Computed values

formula	symmetry	system	functional	remark	result
PbZnTe$_{2}$	R$\bar{3}$m, #166	-	PBEsol	-	electronic DOS in a window of about ±0.2 eV centered on the Fermi energy 0.213 states/eV per atom; average Fermi velocity 6.192 10⁵ m/s
CaMgCd$_{2}$Cl$_{8}$	P2/m, #10	sheared by +1.12% between the [010] and [100] axes	optB88-vdW	doubtful	hole effective mass (harmonic mean over directions) 1.367 m_e